Formula & Symmetry & Theory & Result \\
\hline
Yb2Co3Ga9 & Cmcm & r2SCAN & closest Co–Ga contact distance 2.46 Å; closest Yb–Ga contact distance 2.93 Å \\
Ca5Ga2As & I4/mcm & r2SCAN & Ga–Ga nearest-neighbor distance 2.52 Å; closest Ca–Ga contact distance 3.10 Å; closest Ca–As contact distance 3.27 Å \\
SrY2S4 & Cmcm & r²SCAN+rVV10 & closest Y–S contact distance 2.65 Å; closest Sr–S contact distance 2.90 Å \\
Sr3Ag4Sn4 & Immm & r2SCAN & closest Ag–Sn contact distance 2.73 Å; closest Sr–Ag contact distance 3.48 Å; closest Sr–Sn contact distance 3.48 Å \\
SrAl2SnS6 & C2/c & r²SCAN+rVV10 & closest Al–S contact distance 2.21 Å; closest Sn–S contact distance 2.51 Å; closest Sr–S contact distance 3.02 Å \\
NaEu4S5 & I4/m & r²SCAN+rVV10 & closest Eu–S contact distance 2.87 Å; closest Na–S contact distance 2.90 Å \\
LaNi2Ga2 & I4/mmm & r2SCAN & closest Ni–Ga contact distance 2.45 Å; Ni–Ni nearest-neighbor distance 2.45 Å; closest La–Ni contact distance 3.16 Å \\
Rb3Sr2BiO6 & C2/m & r2SCAN & closest Bi–O contact distance 2.17 Å; closest Sr–O contact distance 2.54 Å; closest Rb–O contact distance 2.84 Å \\
Ni2RhSe4 & P-1 & r2SCAN & closest Ni–Se contact distance 2.33 Å; closest Rh–Se contact distance 2.50 Å \\
Pb2LaUS6 & R3 & r²SCAN+rVV10 & closest U–S contact distance 2.62 Å; closest La–S contact distance 2.83 Å; closest Pb–S contact distance 2.92 Å \\
Ba6AsS2I3 & C2/m & r²SCAN+rVV10 & closest Ba–S contact distance 3.16 Å; closest Ba–As contact distance 3.19 Å; closest Ba–I contact distance 3.55 Å \\
Sc3Ni2Zn3 & P-62m & r2SCAN & closest Sc–Ni contact distance 2.63 Å; closest Ni–Zn contact distance 2.66 Å \\